When rhombohedral Zn17Ca2 in R-3m, rhombohedral is calculated with r2SCAN, the wavelength of the reflectance dip is 660 nm and the reflectance at the dip is 65 %.